Antimony substituting for germanium (Sb_Ge) in a sheet of SiGeS2Se2 (16.7% Sb) was studied in DFT (PBEsol), where its density of states within about 0.4 eV of the Fermi energy equals 0.162 states/eV per atom. Rhenium substituting for chromium (Re_Cr) in C40 chromium disilicide (1 in 9) was studied in DFT-LDA (remark: doubtful: the moment doesn't fit the electron count, so bands are partly filled on this k-mesh), where its total spin moment per cell equals 0.829 μB and its largest local spin magnetic moment μ_spin equals 0.245 μB. Bi3SbSe3Te3 [Pm] was studied in PBEsol+D3(BJ) (remark: doubtful: it includes the strain energy of another functional's geometry), where its formation energy equals -0.2 eV per atom. nickel monosilicide [Pmmn] was studied in DFT-LDA, where its density of states within about 0.4 eV of the Fermi energy equals 0.276 states/eV per atom. A neutral Ni vacancy in NiCu2Al3 [P2/m] (24-atom cell, from the pure elements) was studied in r2SCAN meta-GGA (remark: doubtful: it includes the strain energy of another functional's geometry), where its defect formation enthalpy ΔH_f equals 1.4 eV. In [Im-3m] was studied in DFT (PBEsol), where its density of states within about 0.2 eV of the Fermi energy equals 0.468 states/eV per atom and its mean Fermi speed equals 14.75 10⁵ m/s. Sr4HfZrO8 [P2/m] was studied in SevenNet-l3i5 (machine-learned potential), where its formation energy equals -3.1 eV per atom. Gallium substituting for zinc (Ga_Zn) (site 1 of 2) in 4H-zinc monosulfide [P63mc] (1 in 16) was studied in r2SCAN meta-GGA, where its ΔE_sub equals 1.9 eV. Within PET-OMat-S (machine-learned potential), the (010) surface of InGa2AlP4 [Cm] (3.9 Å film) is found to have a surface energy of 0.5 J m-2. Neutral antisite gallium on the aluminum sublattice (Ga_Al) in ordered Ga0.75Al0.25As [Cm] (32-atom cell, from the pure elements) was studied in PBE+D3(BJ) (remark: doubtful: it includes the strain energy of another functional's geometry), where its defect formation enthalpy ΔH_f equals 0.2 eV. Within PET-MAD-S 1.6 (machine-learned potential), TiVWMoS8 [Pmm2] (remark: doubtful: it includes the strain energy of another functional's geometry) is found to have a V2WMoS8–Ti2WMoS8 mixing energy (Pmm2 endmembers as reference) of 4.159 meV per atom. Within r2SCAN meta-GGA, the (11-20) surface of lithium indate [R-3m] (7.9 Å film) (remark: doubtful: it includes the strain energy of another functional's geometry) is found to have a surface energy of 1.6 J m-2. BiSbSeTe2 [Pm] was studied in r2SCAN meta-GGA (remark: doubtful: it includes the strain energy of another functional's geometry), where its formation energy equals -0.2 eV per atom. A neutral silicon monovacancy (V_Si) (site 2 of 3) in ordered Sn0.25Si0.25Ge0.5 [P1] (24-atom cell, from the pure elements) was studied in WC (remark: doubtful: it includes the strain energy of another functional's geometry), where its defect formation enthalpy ΔH_f equals 1.0 eV. Within MACE-MPA-0 (machine-learned potential), the (001) surface of rock-salt titanium(IV) carbide [Fm-3m] (6.5 Å film) is found to have a surface energy of 2.2 J m-2. In the lab, TiC (Fm-3m) shows a mean surface energy of 1.19 J/m² (face). The (11-20) surface of CoNi2Si6 [P-3m1] (7.6 Å film) was studied in DFT (PBE), where its surface energy equals 1.3 J m-2. Within r2SCAN meta-GGA, a neutral strontium monovacancy (V_Sr) in cubic Laves phase SrPt2 (24-atom cell, Pt-rich) is found to have a defect formation enthalpy ΔH_f of -0.8 eV. Within DFT (PBEsol), ordered Sc0.25Al0.75N [Cm] is found to have an a-axis lattice constant of 11.55 Å, a b-axis lattice constant of 3.209 Å, a unit-cell edge length c of 5.605 Å, a crystallographic density D_x of 3.329 g/cm3, an average distance from each atom to its closest neighbor of 1.912 Å and a mean nearest-neighbour (NN) distance of scandium for a coordination number of 4 of 2.038 Å. Within PBEsol+D3(BJ), silicon substituting for gallium (Si_Ga) (site 2 of 3) in InGa3B2P6 [P3m1] (1 in 9) is found to have a calculated highest occupied to lowest unoccupied eigenvalue gap of 0.000 eV. Within DFT (PBEsol), the (100) surface of Ga3Al2PSb4 [Imm2] (4.2 Å film) is found to have an average distance from each atom to its closest neighbor of 2.528 Å, a slab thickness d between the centres of the outermost atoms of 3.398 Å and a smallest interatomic separation of 2.292 Å. Pd3PtGe4 [Pm] was studied in DFT (PBE), where its density of states within about 0.4 eV of the Fermi energy equals 0.270 states/eV per atom. A neutral tin monovacancy (V_Sn) in fluorite-type PtSn2 (24-atom cell, Sn-rich) was studied in PET-OMat-S (machine-learned potential), where its defect formation enthalpy ΔH_f equals 0.7 eV. Within DFT (PBE), In4P2AsSb [Cm] is found to have an atomic volume of 29 A^3/atom. Within r2SCAN meta-GGA, W substituting for Ta (site 1 of 2) in LaYTa2O8 [P2] (1 in 4) (remark: doubtful: it includes the strain energy of another functional's geometry) is found to have a ΔE_sub of 3.9 eV.